Computed values

Calculations on tetradymite-type Sb2SeTe2 (+2.25% uniaxial strain along [11-20], other dimensions held) with SevenNet-0+D3(BJ) (machine-learned potential) yield an energy relative to the unstrained cell of 3.003 meV/atom and a uniaxial stress, positive in tension of 1.386 GPa.
Calculations on cubic PbCl2 (Fm-3m) (+3% uniaxial strain along [110]) with MACE-MPA-0 (machine-learned potential) yield an energy relative to the unstrained cell of 1.836 meV/atom and a uniaxial stress, positive in tension of 0.677 GPa.